Computed values

hexagonal VNbLi2Se4 (P-6m2) was studied in PBEsol, where its volume equals 17.0 Å³/atom.
Eu5Pd2 (C2/c) was studied in PET-OMat-S (machine-learned potential), where its volume equals 32.5 Å³/atom.
Within PET-OMat-S (machine-learned potential), cubic V4SbSe8 (F-43m) is found to have a volume of 21.8 Å³/atom.
Within HSE06, LaLu3Al4O12 (Im-3m) is found to have a volume of 10.0 Å³/atom.
orthorhombic PdNi2V4 (Cmmm) was studied in HISS+SOC, where its volume equals 12.6 Å³/atom.
Within PBEsol, monoclinic SnIn2 (C2/m) is found to have a volume of 25.9 Å³/atom.
Within HSE06+D3, monoclinic Sn2ZrS2Se4 (Cm) is found to have a volume of 25.7 Å³/atom.
Within r²SCAN, BaRhPt2Ga4 (R-3m) is found to have a volume of 19.2 Å³/atom.
monoclinic Zn6AuCuIr4 (C2/m) was studied in r2SCAN+D3(BJ), where its volume equals 13.5 Å³/atom.
Within PET-OMAD-S+D3(BJ) (machine-learned potential), In2Ga4Te5Se (Cm) is found to have a volume of 28.3 Å³/atom.
Within vdW-DF3-opt2, cubic Sn3CaSe4 (Pm-3m) is found to have a volume of 26.8 Å³/atom.
monoclinic In4Ni3 (C2/m) was studied in PBEsol, where its volume equals 17.5 Å³/atom.
Within r²SCAN, tetragonal Ir3Hf2Mg (P4/mmm) is found to have a volume of 16.7 Å³/atom.
Within r²SCAN, monoclinic Sn2SiTeSe2S (Cm) is found to have a volume of 32.1 Å³/atom.
triclinic VNbO5 (P-1) was studied in PBEsol (remark: doubtful: it relaxed to a cell whose proportions differ from the given one's by over 8%), where its volume equals 12.9 Å³/atom.
rhombohedral Sn2Ag4Se5 (R-3m) was studied in r²SCAN, where its volume equals 25.3 Å³/atom.
Within BLYP, SiGe7 (Cm) is found to have a volume of 25.2 Å³/atom.
tetragonal AgSb3Te4 (I4/mmm) was studied in HISS, where its volume equals 29.3 Å³/atom.
Within PBEsol, Ga2PSb (Pmc21) is found to have a volume of 24.0 Å³/atom.
Within SevenNet-l3i5 (machine-learned potential), orthorhombic PbSn3Ru2 (Fmm2) is found to have a volume of 20.9 Å³/atom.
Within HSE06, triclinic Al2In2CaSrTe5Se3 (P1) is found to have a volume of 32.3 Å³/atom.
RhPdAu7 (Imm2) was studied in PBEsol, where its volume equals 16.3 Å³/atom.
SnCdHg2Se4 (I-42m) was studied in r²SCAN, where its volume equals 31.5 Å³/atom.
cubic Rh3Ru (Pm-3m) was studied in MACE-MPA-0 (machine-learned potential), where its volume equals 14.1 Å³/atom.